Calculated properties

When a Cl<sub>S</sub> center (3-fold site) in Chevrel-phase Mo<sub>3</sub>S<sub>4</sub> (1 of 16 replaced) is calculated with DFT (r2SCAN), the lattice constant a is 9.299 Å, the lattice constant c is 10.85 Å, the mean distance from the doped site to its 3 nearest neighbours is 2.518 Å and the change in volume per atom is 0.084 %. We ran DFT (r2SCAN) on a Mo<sub>W</sub> center in WH (space group No. 164) (1 of 18 replaced) and found that its lattice constant a is 2.927 Å, its lattice constant c is 4.730 Å, its mean distance from the doped site to its 6 nearest neighbours is 2.053 Å and its change in volume per atom is -0.049 %. When InScSe<sub>2</sub> (space group No. 160) is calculated with hybrid DFT (HSE06), the lattice constant a is 3.899 Å, the lattice constant c is 23.38 Å, the density is 5.141 g/cm³, the mean distance to the nearest neighbour is 2.852 Å and the shortest distance between two atoms is 2.715 Å. When a S<sub>Se</sub> center (site 1 of 4) in MoNbTi<sub>2</sub>Se<sub>8</sub> (space group No. 1) (1 of 32 replaced) is calculated with rVV10, the lattice constant a is 3.478 Å, the lattice constant b is 6.028 Å, the lattice constant c is 13.26 Å, the mean distance from the doped site to its 3 nearest neighbours is 2.446 Å and the change in volume per atom is -0.446 %. We ran hybrid DFT (HSE06) on CuLiBa<sub>2</sub>As<sub>2</sub> (space group No. 38) and found that its lattice constant a is 9.812 Å, its lattice constant b is 4.875 Å, its lattice constant c is 15.29 Å, its density is 4.495 g/cm³, its mean distance to the nearest neighbour is 2.661 Å and its mean distance from Li to its 4 nearest neighbours is 2.437 Å. We ran DFT (r2SCAN) on ilmenite-type ZnSnO3 (space group R-3) and found that its lattice constant a is 5.310 Å, its lattice constant c is 14.07 Å, its density is 6.727 g/cm³, its mean distance to the nearest neighbour is 2.035 Å and its shortest distance between two atoms is 2.032 Å. Experimentally, it has a = 5.284, c = 14.091 Å (ilmenite, powder X-ray diffraction). When Hg substituting for In (site 2 of 2) in In4GaB2As7 (space group Imm2) (1 in 8) is calculated with DFT (r2SCAN), the lattice constant a is 3.899 Å, the lattice constant b is 28.50 Å, the lattice constant c is 5.702 Å, the mean distance from the doped site to its 4 nearest neighbours is 2.618 Å and the change in volume per atom is -0.834 %. When an Ag<sub>Pt</sub> center (6-fold site) in Ga<sub>4</sub>Pt<sub>13</sub>Y<sub>6</sub> (space group No. 229) (1 of 26 replaced) is calculated with DFT (r2SCAN), the lattice constant a is 9.514 Å, the mean distance from the doped site to its 6 nearest neighbours is 2.940 Å and the change in volume per atom is 0.540 %. We ran DFT-PBEsol on a Cl<sub>S</sub> center in MnS (space group No. 119) (1 of 16 replaced) and found that its lattice constant a is 3.846 Å, its lattice constant c is 5.200 Å, its mean distance from the doped site to its 4 nearest neighbours is 2.510 Å and its change in volume per atom is 0.145 %. We ran DFT (r2SCAN) on a Nb<sub>Zr</sub> center (13-fold site) in Ni<sub>2</sub>Zr<sub>3</sub>Si<sub>4</sub> (space group No. 12) (1 of 9 replaced) and found that its lattice constant a is 9.716 Å, its lattice constant b is 3.890 Å, its lattice constant c is 7.632 Å, its mean distance from the doped site to its 13 nearest neighbours is 2.837 Å and its change in volume per atom is -1.156 %. When a F<sub>Si</sub> center in FeSi-type RuSi (space group No. 198) (1 of 16 replaced) is calculated with DFT (r2SCAN), the lattice constant a is 4.708 Å, the mean distance from the doped site to its 13 nearest neighbours is 2.747 Å and the change in volume per atom is -0.109 %. We ran DFT (r2SCAN) on CuInSiTe4 (space group I-4) and found that its lattice constant a is 6.244 Å and its lattice constant c is 11.36 Å.